Compound & Space group & System & Functional & Mean distance to the nearest neighbour [Å] & Distance between the film's outermost nuclei [Å] & Shortest distance between two atoms [Å] \\
\hline
AgCuSb & No. 129 & (100)-oriented surface, film thickness 12.5 Å & DFT-r2SCAN & 2.658 & 10.99 & 2.590 \\
NdRu2Ge2(100) & I4/mmm & 6.3 Å film & DFT-r2SCAN & 2.572 & 4.357 & 2.376 \\